PBEsol on HSE06 geometries gives an oxygen–tin defect pair (OC–SnC) in cubic diamond (C) (charge -1, spin 1/2, about C1 symmetry, nucleus: C with 4 C at 1.52 to 1.55 Å, 2.3 Å from the atom with the most spin) an isotropic ¹³C hyperfine coupling constant of 19.0 MHz, a ¹³C anisotropic hyperfine parameter b (A∥ = a + 2b) of 2.12 MHz and a spin-up minus spin-down electron count in the atom's Voronoi cell of 0.019 electrons. r2SCAN on HSE06 geometries gives a chlorine–nitrogen defect pair (ClC–NC) in 4H-SiC [P63mc, #186] (4H polytype, charge -1, spin 1/2, on the hexagonal site of C and the hexagonal site of C, about C1 symmetry, nucleus: C with 4 Si at 1.83 to 1.89 Å, 1.83 Å from the atom with the most spin) (remark: rough, as it's sensitive to the k-mesh; in a test radical the isotropic part was over 25% off the all-electron value) an isotropic ¹³C hyperfine coupling constant of 32.7 MHz and a ¹³C anisotropic hyperfine parameter b (A∥ = a + 2b) of 2.14 MHz.